compound	symmetry	system	method	remark	result
Al₄SeS₃	Cm, #8	-	DFT (LDA)	-	volume 21.6 Å³ per atom
RuO₂	P4₂/mnm, #136	(110) plane strained biaxially by +3%, remaining dimensions unchanged	r2SCAN+SOC	-	density of states within about 0.2 eV of the Fermi level 0.530 states/eV per atom; energy relative to the unstrained cell 40.58 meV/atom; mean in-plane stress, positive in tension 19.32 GPa
PtMo₂Ti	Ama2, #40	-	DFT (PBEsol)	-	lowest optical phonon at the zone centre (negative if imaginary) 63.12 cm⁻¹
GaHf₂N	P6₃/mmc, #194	-	DFT (PBEsol)	-	density of states within about 0.2 eV of the Fermi level 0.296 states/eV per atom
PdK₂Cl₃Br	Amm2, #38	-	vdW-DF3-opt2	-	calculated band gap 1.13 eV
TcKRb₂O₄	I-4, #82	-	hybrid DFT (HSE06)	-	calculated smallest direct gap 2.610 eV
RhSi₂	Fm-3m, #225	-	OFR2	-	volume 15.0 Å³ per atom
Au₅Co	Cmmm, #65	-	DFT (PBEsol)	not the ground state	volume 16.1 Å³ per atom